{"formula": "triclinic C₆H₄CuN₅", "sg": "P1̄, triclinic", "case": "conduction electrons", "xc": "HSE06 + SOC", "remark": "The electrons are so heavy that they may hop rather than move in bands, which the calculation assumes", "thermoelectric power (TEP) at 900 K with doping of 1e+18 per cubic centimetre [uV/K]": -804, "thermoelectric power (TEP) at 900 K with doping of 1e+19 per cubic centimetre [uV/K]": -606, "thermoelectric power (TEP) at 900 K with doping of 1e+20 per cubic centimetre [uV/K]": -407, "thermoelectric power (TEP) at 900 K with doping of 1e+21 per cubic centimetre [uV/K]": -209}